Computed values

| formula | symmetry | case | functional | remark | surface energy [J/m2] |
|---|---|---|---|---|---|
| Ta₃AsP₂ | P-6m2 | (11-20) slab, 9.9 Å film | DFT-LDA | doubtful: it includes the strain energy of another functional's geometry | 2.74 |
| Cu₉Ag | P4/mmm | (110) slab, 7.3 Å film | r2SCAN+D3(BJ)-ATM | doubtful: it includes the strain energy of another functional's geometry | 1.80 |